{"formula": "Nb1 S4 W1", "case": "2D sheet", "xc": "PW91+SOC", "density of states within about 0.2 eV of the Fermi energy [states/eV per atom]": 0.449}
{"formula": "trigonal Pb1 Re1 S2 Se2", "sg": "P3m1, trigonal", "xc": "RPBE", "density of states within about 0.2 eV of the Fermi energy [states/eV per atom]": 0.781}